DFT results

## InGaZnO4 (amorphous, low density, 5.53 g/cm³), In atom (bonded to 5 O; 3.57 Å from the defect) at an O vacancy holding one H (charge -1; as H on metal; the missing O was bonded to 2 In and 1 Zn; nearest metals In at 2.0 Å, In at 2.1 Å, Zn at 2.7 Å, Zn at 3.5 Å and In at 3.6 Å)
LAK on r2SCAN geometries results
remark: such values missed their lab check, which had only other elements; a learned potential made the glass; it may ionize in a larger cell; metals trap two of the electrons, and in HSE06 such forms are almost never as stable as charge +1; the sign means little, as η is near 1
¹¹⁵In nuclear quadrupole coupling constant (C_Q): 375 MHz